DFT results

Compound, System, Theory, Remark, Result
fluorinated wurtzite ZnO (101̄0) surface with an F coverage of 11.9 nm⁻², "ligand transfer F* + SiHCl3 → Cl* + SiHFCl2, which hands Cl to a top Zn atom (originally bonded to 4 F and 1 O), 1.34 nm² cell", r2SCAN+rVV10, "not checked against measurements; the surface is metastable, as it has a lower form", "energy of the deepest well located, relative to the separated reactants -1.67 eV"
HfF4(100), "ligand transfer F* + BCl3 → Cl* + BFCl2, which hands Cl to a top Hf atom (originally bonded to 6 F), 1.52 nm² cell", r2SCAN+rVV10, not checked against measurements, "energy of the deepest well located, relative to the separated reactants -1.10 eV; ΔE_rxn from the most strongly bound state found to the separated products 0.73 eV"
"(010) surface of fluorinated β-Ga₂O₃, 11.6 F atoms/nm²", "ligand transfer F* + AlCl(CH3)2 → Cl* + AlF(CH3)2, which hands Cl to a top Ga atom (originally bonded to 3 F and 2 O), 1.37 nm² cell", HSE06-D3(BJ)//r2SCAN+rVV10, "not checked against measurements; the surface is metastable, as it has a lower form", "energy of the deepest well located, relative to the separated reactants -3.07 eV"
YF3(010), "ligand transfer F* + HCl → Cl* + HF, which hands Cl to a top Y atom (originally bonded to 8 F), 1.66 nm² cell", rev-vdW-DF2//r2SCAN+rVV10, not checked against measurements, "energy of the deepest well located, relative to the separated reactants -0.64 eV; ΔE_rxn from the most strongly bound state found to the separated products 0.81 eV"
ScF3(100) at its sixfold site, "ligand transfer F* + HCl → Cl* + HF, which hands Cl to a top Sc atom (originally bonded to 6 F), 1.62 nm² cell", RPBE//r2SCAN+rVV10, not checked against measurements, "energy of the deepest well located, relative to the separated reactants -0.49 eV; ΔE_rxn from the most strongly bound state found to the separated products 0.77 eV"
InF3(01-12), "ligand transfer F* + SiCl3(CH3) → Cl* + SiFCl2(CH3), which hands Cl to a top In atom (originally bonded to 6 F), 1.17 nm² cell", ωB97M-V//r2SCAN+rVV10, not checked against measurements, "energy of the deepest well located, relative to the separated reactants -1.43 eV; ΔE_rxn from the most strongly bound state found to the separated products 0.59 eV"
amorphous AlOF, "ligand transfer F* + Al(C2H5)3 → C2H5* + AlF(C2H5)2, which hands C2H5 to a top Al atom (originally bonded to 4 F and 2 O), 1.39 nm² cell", HSE06-D3(BJ)//r2SCAN+rVV10, not checked against measurements; one site of one small amorphous model; the starting site has a lower form, "energy of the deepest well located, relative to the separated reactants -2.23 eV; ΔE_rxn from the most strongly bound state found to the separated products 1.93 eV"
β-ZrF₄ (100) surface, "ligand transfer F* + SiCl(CH3)3 → Cl* + SiF(CH3)3, which hands Cl to a top Zr atom (originally bonded to 6 F), 1.54 nm² cell", RPBE//r2SCAN+rVV10, not checked against measurements, "energy of the deepest well located, relative to the separated reactants 0.08 eV; ΔE_rxn from the most strongly bound state found to the separated products -0.03 eV"
CaF2(111), "ligand transfer F* + TiCl4 → Cl* + TiFCl3, which hands Cl to a top Ca atom (originally bonded to 7 F), 1.52 nm² cell", RPBE//r2SCAN+rVV10, not checked against measurements, "energy of the deepest well located, relative to the separated reactants -0.23 eV; ΔE_rxn from the most strongly bound state found to the separated products -0.01 eV"
fivefold-coordinated site on GaF₃(011̄2), "ligand transfer F* + SiCl4 → Cl* + SiFCl3, which hands Cl to a top Ga atom (originally bonded to 5 F), 2.01 nm² cell", RPBE//r2SCAN+rVV10, not checked against measurements, "energy of the deepest well located, relative to the separated reactants -0.48 eV; ΔE_rxn from the most strongly bound state found to the separated products -0.11 eV"